First-principles data

Q: What does PBE0 give for InGa2Al3N6 (space group P3m1) (-2.4% biaxial strain in the (10-10) plane, other dimensions held)?
A: The theoretical band gap is 3.29 eV.

Task: estimate the CHGNet 0.3.0 (machine-learned potential) result for HfSnO4 (space group Pmn21).
Answer: volume 12.7 Å³/atom

Q: What does LAK give for SiGeO4 (space group P21/c) (remark: doubtful: it includes the strain energy of another functional's geometry)?
A: The energy of formation is -2.36 eV/atom.

Q: What does GGA-PBE give for MoMn3O8 (space group P2/m) (under biaxial strain of +2% in the (001) plane, other dimensions fixed) (remark: doubtful)?
A: The density of states within about 0.4 eV of the Fermi level is 0.374 states/eV per atom and the spin polarisation near the Fermi level is 7.21 %.